DFT results

GGA-PBEsol run on 2H delafossite copper aluminum oxide, point defect Pd(Cu), 1 out of 8 (remark: doubtful: the moment doesn't fit the electron count, so bands are partly filled on this k-mesh) finished: total spin moment per cell = 0.875 Bohr magnetons, maximum local spin moment = 0.263 Bohr magnetons